{"compound": "Zr-Ti-Ag compound Zr₂TiAg₃", "space_group": "#123", "method": "GGA-PBEsol", "frequency of the lowest Γ-point optical mode (negative values denote imaginary frequencies) [1/cm]": 72.34}
{"compound": "KZrTe₂ (potassium zirconium telluride)", "space_group": "#160", "method": "PET-OMat-S (machine-learned potential)", "frequency of the lowest Γ-point optical mode (negative values denote imaginary frequencies) [1/cm]": 87.98}
{"compound": "VFe5Al4", "space_group": "P4/mmm", "method": "DFT-LDA", "frequency of the lowest Γ-point optical mode (negative values denote imaginary frequencies) [1/cm]": 106.3}
{"compound": "UFe3B2", "space_group": "P6/mmm", "system": "+4.5% biaxial strain in the (0001) plane, other dimensions held", "method": "CHGNet 0.3.0 (machine-learned potential)", "frequency of the lowest Γ-point optical mode (negative values denote imaginary frequencies) [1/cm]": -225.9}
{"compound": "Li₂PbF₆ (lithium lead fluoride)", "space_group": "#162", "method": "BLYP", "frequency of the lowest Γ-point optical mode (negative values denote imaginary frequencies) [1/cm]": 118.7}
{"compound": "beta-InSe", "space_group": "P63/mmc", "system": "+2% uniaxial strain along [0001]", "method": "rVV10", "frequency of the lowest Γ-point optical mode (negative values denote imaginary frequencies) [1/cm]": 13.82}
{"compound": "Au-Ni-Sn compound Au₂NiSn", "space_group": "#129", "method": "PET-OMat-S (machine-learned potential)", "frequency of the lowest Γ-point optical mode (negative values denote imaginary frequencies) [1/cm]": 15.85}
{"compound": "C₈H₁₂", "space_group": "#15", "method": "rVV10", "frequency of the lowest Γ-point optical mode (negative values denote imaginary frequencies) [1/cm]": 58.99}
{"compound": "Li2RhGa", "space_group": "F-43m", "method": "MACE-MPA-0 (machine-learned potential)", "frequency of the lowest Γ-point optical mode (negative values denote imaginary frequencies) [1/cm]": 166.1}
{"compound": "Cu₈GaGe₂ (copper gallium germanide)", "space_group": "#71", "method": "PET-OMat-S (machine-learned potential)", "frequency of the lowest Γ-point optical mode (negative values denote imaginary frequencies) [1/cm]": 59.56}
{"compound": "Fe4C2AsSe", "space_group": "P-6m2", "method": "MACE-MPA-0 (machine-learned potential)", "frequency of the lowest Γ-point optical mode (negative values denote imaginary frequencies) [1/cm]": 12.01}
{"compound": "BaCo2Sn2", "space_group": "I4/mmm", "method": "PET-OMat-S (machine-learned potential)", "frequency of the lowest Γ-point optical mode (negative values denote imaginary frequencies) [1/cm]": 69.48}
{"compound": "BaSr₂Zn₃O₆ (barium strontium zinc oxide)", "space_group": "#5", "method": "MACE-MPA-0 (machine-learned potential)", "frequency of the lowest Γ-point optical mode (negative values denote imaginary frequencies) [1/cm]": 60.57}
{"compound": "GaBiS₄ (gallium bismuth sulfide)", "space_group": "#65", "method": "WC", "frequency of the lowest Γ-point optical mode (negative values denote imaginary frequencies) [1/cm]": -100.1}
{"compound": "In₄AlP₄Sb", "space_group": "#160", "method": "GFN1-xTB (tight binding)", "frequency of the lowest Γ-point optical mode (negative values denote imaginary frequencies) [1/cm]": -25.81}
{"compound": "cubic perovskite CsHgCl₃", "method": "MACE-MPA-0 (machine-learned potential)", "frequency of the lowest Γ-point optical mode (negative values denote imaginary frequencies) [1/cm]": 37.18}